DFT results

compound, space group, method, result
CsNpSeS, "P-3m1, no. 164", r2SCAN+rVV10, fully spin-polarised energy range at the top of the valence band 2.07 eV; opposite-spin CBM relative to the overall CBM 0.44 eV
Ag3AsS3, C2/c, DFT (r2SCAN), density of states effective mass for electrons 4.1 m0; electron effective density of states (Nc) at 300 K 2.1e+20 cm^-3; CB1–CB2 separation 0.01 eV; hole mass 1.2 m0; effective hole mass for density of states calculations 2.5 m0; hole effective density of states (Nv) at 300 K 9.7e+19 cm^-3